* single F-for-O substitution in an amorphous InGaZnO₄ model obtained by cooling at 270 K ps⁻¹, mean over sites: DD-PBE0 (remark: a learned potential made the glass; not checked against measurements; the sites that gave a value needn't be typical) reaction energy for filling the oxygen vacancy with ½F₂ (charge state 0 → +1, Fermi level at the CBM, negative if favorable) -3.98 eV, reaction energy for filling the oxygen vacancy with ½F₂ (charge state +2 → +1, Fermi level at the CBM, negative if favorable) -4.90 eV
* w-Al₀.₇₅Sc₀.₂₅N:(Be,O) with Be substituting 8.33% of cations and O substituting 8.33% of anions, stress-free, one quasi-random Al32Sc12Be4N44O4 cell, single domain: r²SCAN+rVV10 (remark: this method missed its lab check) piezoelectric strain coefficient d33 15.9 pm/V, piezoelectric strain coefficient d31 -5.6 pm/V, piezoelectric strain coefficient d15 -2.2 pm/V, effective piezoelectric coefficient d33,f of a clamped film along c 10.14 pm/V
* gamma-indium monoselenide, C-for-Se substitution, on the 3a site with 3 In neighbours at a mean 2.65 Å, with the pure elements as reservoirs: HSE06 (remark: not checked against measurements) defect formation energy at mid-gap 5.05 eV, ground-state defect charge for EF − EV = Eg/2 -1 e, energy of formation for net charge 0 with the electron chemical potential at the VBM 5.37 eV, energy of formation for net charge -1 with the electron chemical potential at the VBM 5.62 eV
* clean copper (111) versus OH-terminated amorphous Al₂O₃ (7.2 OH/nm²), initial uptake of isopropoxodimethylaluminium after the inhibitor acetic acid (100 Pa; a full layer wherever it stays), precursor at 10 Pa: transition-state theory on optB88-vdW//r²SCAN+rVV10 (no better than guessing on published processes) (remark: r2SCAN+rVV10 missed its lab check on sticking probabilities; first steps on ideal surfaces, not a film's selectivity; one patch of a glass that a learned potential made; the slab has a lower form; this approach missed its lab check on selectivity; uptake on Al2O3 may be too low; uptake on Cu(111) is rough) log10 of the uptake selectivity for Cu(111) over Al₂O₃ (ratio of rates) at 250 °C 14.1, log10 of the uptake selectivity for Cu(111) over Al₂O₃ (ratio of rates) at 350 °C 12.4
* the reaction Ta(CH3)3Cl* → Ta(CH3)2Cl* + CH3* on N-terminated ε-TaN(10-11): rev-vdW-DF2 (remark: this method puts whole depositions too far uphill) reaction energy with each species adsorbed separately -0.57 eV
* reaction Co(tmeda)Cl2(g) + H2(g) → Co(s) + tmeda(g) + 2 HCl(g), tmeda: tetramethylethylenediamine: ωB97M(2) with measured sublimation enthalpies (remark: the same calculation in ωB97M-V missed its lab check) reaction enthalpy at 298 K 1.55 eV
* outward hopping of S atoms at the Al-terminated (001) facet of θ-CuAl₂, 1.4 S atoms/nm², from its most stable site 2.15 to 5 Å deep to that on the surface: BEEF-vdW + harmonic transition-state theory on rescaled rev-vdW-DF2 geometries and vibrations (remark: not checked against measurements; rough, as the saddle is mainly a motion of other atoms) log10 k (k in s⁻¹) at 200 °C 7.5, log10 k (k in s⁻¹) at 300 °C 8.5, log10 k (k in s⁻¹) at 400 °C 9.1
* Si(100)-(2×1) with mixed OH/H termination, one OH and one H on every dimer, all OH on a common side of the row, etch step (*Si)2(*SiH)Si(OH) + HBr(g) → (*Si)2(*SiH)SiBr + H2O(g) (HBr replacing OH), 1.18 nm² cell: r²SCAN+rVV10 (remark: not checked against measurements) E_ads before reaction (negative = bound) -0.51 eV, overall reaction energy, separated reactants to separated products -0.28 eV, reaction energy from the separated reactants to the adsorbed products, before desorption -0.67 eV, reaction energy of the product desorption step 0.39 eV
* bare monoclinic ZrO2(-111), ordered monolayer of the thiol C2H6S (R-SH → RS* + H*, R = ethyl, H* on a surface anion), 4.51 molecules per nm², 2 per cell: r²SCAN+rVV10 on rev-vdW-DF2 geometries (remark: this kind of calculation missed its lab check; such changes were mostly too negative; protons moved, so the layer isn't quite the equation's product) work function change upon coating (vacuum level shift, no band bending) -1.44 eV
* m-hafnia, O interstitial, net spin 1 μB at charge -1 and 0 μB at charge -2: DD-r²SCAN (remark: one charge is never the lowest (negative U); the host also self-traps holes; such values missed their lab check) Eem^vert (h⁺ capture, initial q = -2) 0.95 eV, E_opt (vertical), hole photoionization to the valence band from charge -1 4.55 eV
* bare anatase TiO2(101), Cl atom (in Cl2Hf; bonded to Hf, and to Ti of the surface) of the adsorbed product of the step HfCl3* → HfCl2* + Cl* (earlier: HfCl4 dissociates at its bond to Cl), coverage 0.86 per nm²: HSE06 ΔSCF on r²SCAN+rVV10 geometries (remark: its lab check passed, but had no case like this; the product may have lower forms) Cl 2p3/2 core ionization energy (relative to the vacuum level of the surface with no adsorbate, calibrated using one experimental peak) 204.31 eV
* Br atom transfer from adsorbed SiBr₃N(CH₃)₂ to the Si-terminated NbSi₂(10-12) surface, leaving SiBr₂N(CH₃)₂*: rev-vdW-DF2 (remark: not checked against measurements) reaction energy with each species adsorbed separately -1.71 eV
* ScAl₇N₈ in No. 8, W-for-Sc substitution, an ordered alloy: DD-RSH-CAM nearest-neighbor W-N distance (charge state +3) 1.85 angstrom, W displacement from the ideal lattice site, charge state +3 0.03 angstrom, nearest-neighbor W-N distance (charge state +2) 1.89 angstrom, W displacement from the ideal lattice site, charge state +2 0.04 angstrom, nearest-neighbor W-N distance (charge state +1) 1.96 angstrom, W displacement from the ideal lattice site, charge state +1 0.13 angstrom
* Sn adatom on Ag(111): transition-state theory on RPBE with r²SCAN+rVV10's prefactor (remark: the same calculation in r2SCAN+rVV10 missed its lab check on barriers; only a scale, as the barrier is under 3 kT) site-to-site jump frequency per path along the easiest direction at 25 °C 2.7e+11 s⁻¹, site-to-site jump frequency per path along the easiest direction at 100 °C 3.6e+11 s⁻¹, site-to-site jump frequency per path along the easiest direction at 250 °C 5.2e+11 s⁻¹, site-to-site jump frequency per path along the easiest direction at 400 °C 6.3e+11 s⁻¹
* 4H-silicon carbide, interstitial Mn: G₀W₀@r²SCAN + r²SCAN relaxation energies (remark: a lower state may be missing; less sure for a partly filled d or f shell; the host's gap may be too narrow; not converged with the cell's size; not checked against measurements) (2+/+) defect level above the top of the valence band 1.01 eV
* aqueous oxidation of the Si-Si bond of SiH2(OH)-SiH2BH3⁻ (a cluster model of boron-doped silicon) by HO2⁻, 3 further explicit waters, etchant at 1 mol/L, multistep oxidation: ωB97M-V/SMD//B3LYP-D4 (remark: this method missed its lab check; continuum solvation is poor at so high a charge) electronic energy of the reactant complex relative to the isolated reactants -50.1 kJ/mol, ΔE‡_el (separated reactants → TS1, Si-O bond formation) -32.6 kJ/mol, electronic energy ΔE of the addition intermediate referenced to the free reactants -40.1 kJ/mol, electronic energy of the second transition state relative to the separated reactants (Si-O forms, Si-Si breaks, O-O breaks and H transfer) -12.5 kJ/mol, ΔE_elec of the product complex vs. separated reactants -599.6 kJ/mol
* Mo(CH₃)Cl₃* → MoCl₃* + CH₃* on Mo(110): r²SCAN+rVV10//rev-vdW-DF2 (remark: the same calculation in rev-vdW-DF2 missed its lab check; a bond is so stretched that an adsorbate may be little more than its pieces; further bonds break past the saddle; the top lies below the separated reactants or products) forward barrier Ea,fwd, referenced to the adsorbed reactant 0.10 eV
* interstitial hydrogen near the interface between HfO₂ and Si(001), 7.9 Å into the Si from interface 2, the lower (001) face of Si against HfO2, bonded to 2 Si at charge +1, bonded to 1 Si at charge -1: HSE06 (remark: one site in one model) net spin moment, q = -1 0.00 Bohr magnetons, length of the shortest bond formed by the H atom, with Si, charge state -1 1.681 angstrom, intrinsic atomic orbital charge, H atom, q = -1 -0.24 e
* amorphous SiO₂ with 4.1 OH/nm², reaction O-H* + HfCpCl3 → O-Hf(C5H5)Cl2* + HCl (HfCpCl3 = trichloro(cyclopentadienyl)hafnium) at a full inhibitor layer of (dimethylamino)trimethylsilane (bound by SiMe3(NMe2) + H* → SiC3H9* + C2H7N; 2.8 per nm²), less one molecule per cell,, 1.45 nm² cell: rev-vdW-DF2//r²SCAN+rVV10 (remark: not checked against measurements; one patch of a glass that a learned potential made; the slab has a lower form) transition-state energy relative to the separated reactants 0.13 eV, energy barrier with respect to the adsorbed state 0.81 eV, increase in TS energy caused by the inhibitor, relative to the uninhibited surface, each at its best site 0.45 eV, reaction energy before product desorption, relative to the separated reactants -0.08 eV, overall reaction energy, separated reactants to separated products 0.13 eV
* Pd in Fm-3m, coherent twin boundary on (111): r2SCAN (remark: not checked against measurements) fault energy per unit area 77.3 mJ/m², unrelaxed fault energy 79.2 mJ/m²
* gas-phase ligand exchange Rh(CH2CHCHCH2)Cp + AlCl3 → Rh(CH2CHCHCH2)Cl + AlCpCl2: PW6B95-D3(BJ)//ωB97X-D3(BJ) (remark: not checked against measurements) relative enthalpy ΔH of the singlet TS in step 1 of 2 at 298 K (separated reactants as zero) -17.1 kJ/mol
* regular O atom near the a-HfO₂/a-InGaZnO₄ interface, 0.8 Å into the amorphous HfO2 from interface 1, total charge +1, reaction: O-H → H on another O, sought towards the channel's middle: r²SCAN + harmonic transition-state theory (remark: one path at one site in one model; only H's modes are counted; no tunnelling; not checked against measurements) forward H/D kinetic isotope effect at 125 °C 3.3, forward H/D kinetic isotope effect at 400 °C 2.1
* orthorhombic (Pca2_1) Hf₀.₅Zr₀.₅O₂(001) ferroelectric capacitor with Ir(110) electrodes at zero bias, 8 cation planes thick, ordered alloy, fcc Ir strained to fit the film, abrupt single-domain model, polarization counted from cubic fluorite, at the interface that the polarization points toward: r²SCAN+rVV10 (remark: not checked against measurements) interfacial Hf–Ir contact density (Hf in the film, Ir in the electrode) 11.4 per nm², d_min(Hf_film–Ir_electrode) 2.65 angstrom, mean interfacial bond length between film Hf and electrode Ir 3.07 angstrom
* the aqueous cleavage of the Si-N bond of SiF3-NHSiH3 (a cluster model of silicon nitride) by water (helped by NH3), 3 further explicit waters, etchant at 1 mol/L, associative path: ωB97M-V/SMD//B3LYP-D4 (remark: this method missed its lab check; ωB97M-V's Si-N barriers are far below those from measured etch rates) contribution of the gas-phase electronic energy to Δ‡G at T = 25 °C 19.6 kJ/mol, solvation part of ΔG_act (continuum model, T = 25 °C) 29.6 kJ/mol, ZPE correction to the activation free energy at 25 °C -13.6 kJ/mol, thermal enthalpy term ΔH‡_therm of the Gibbs energy of activation at 25 °C 0.0 kJ/mol, ΔG‡ − ΔH‡ at 25 °C (entropic term, −TΔS‡) -1.9 kJ/mol